Simulation summary

BaHf2CuAs4 (space group Cmcm) by r2SCAN -> absorption cross section per unit volume of a small sphere in water from 400 to 700 nm 15 μm²/μm³, absorption cross section per unit volume of a small sphere in water from 700 to 1350 nm 5.5 μm²/μm³
tetragonal Al6CrTi (space group P4/mmm, No. 123) by r2SCAN (remark: metallic, and in good metals electrons carry most of the heat) -> bulk/shear modulus ratio 1.38, compressional wave velocity 7.79 km/s, transverse sound velocity 4.73 km/s, average sound speed v_avg 5.23 km/s, Debye characteristic temperature 628 K, minimum lattice thermal conductivity 1.6 W m-1 K-1
monoclinic Ag2CoY8 (space group Cm, No. 8) by r2SCAN -> μ_Co 0.11 μ_B
Sc2MgPd4Al (space group R-3m) by r2SCAN -> average interband ε₂ between 800 and 2500 nm 26
orthorhombic Ga6Sc5Y (space group Immm, No. 71) by r2SCAN -> Y 4d contribution to N(EF) in states per eV per Y atom 0.50, Sc 3d contribution to N(EF) in states per eV per Sc atom 0.61, Ga 4s contribution to N(EF) in states per eV per Ga atom 0.049, Ga 4p contribution to N(EF) in states per eV per Ga atom 0.16
Hf8Co3Pd (space group C222) by r2SCAN -> enthalpy of formation -0.25 eV atom⁻¹
monoclinic SnCdSbP (space group Cc, No. 9) by r2SCAN+rVV10 -> incompressibility 55 GPa
trigonal LaAgSe2O8 (space group P-3m1, No. 164) by r2SCAN -> number of electrons in occupied 4d states per Ag atom 9.9, centroid of the occupied Ag 4d PDOS (E_VBM = 0) -0.84 eV, number of electrons in occupied 5d states per La atom 1.1, centroid of the occupied La 5d PDOS (E_VBM = 0) -4.10 eV, number of electrons in occupied 4f states per La atom 0.2, centroid of the occupied La 4f PDOS (E_VBM = 0) -2.92 eV
tetragonal Pt5Ru (space group P4/mmm, No. 123) by r2SCAN -> Bader volume averaged over Ru sites 12.9 Å3, Bader volume averaged over Pt sites 15.4 Å3
hexagonal Rh6HfAs4 (space group P-6m2, No. 187) by r2SCAN -> ρλ along the worst axis 29.9 ×10⁻¹⁶ Ω m²
LuAg(CO3)2 (space group C2/c) by r2SCAN -> main component Vzz of the EFG tensor at C 2.84 ×10²¹ V/m², quadrupole asymmetry parameter for carbon 0.17
BSF (space group P21/m) by r2SCAN+rVV10 -> number of electrons in occupied 2p states per B atom 1.3, centroid of the occupied B 2p PDOS (E_VBM = 0) -4.69 eV, number of electrons in occupied 3p states per S atom 4.1, centroid of the occupied S 3p PDOS (E_VBM = 0) -2.73 eV, number of electrons in occupied 2p states per F atom 5.5, centroid of the occupied F 2p PDOS (E_VBM = 0) -5.37 eV
Ba3GaSb2O9 (space group P-3m1) by r2SCAN -> Bader volume averaged over Ba sites 21.3 Å3, Bader volume averaged over Ga sites 7.5 Å3, Bader volume averaged over Sb sites 10.0 Å3, Bader volume averaged over O sites 12.8 Å3
trigonal boron monoselenide (space group P-3m1, No. 164) by r2SCAN -> r²SCAN bandgap excluding SOC 2.16 eV
monoclinic AuSr2Si (space group P2_1/m, No. 11) by r2SCAN -> N(EF) 0.54 per eV per atom
Ni9Se8 (space group Fm-3m) by r2SCAN -> enthalpy of formation -0.31 eV atom⁻¹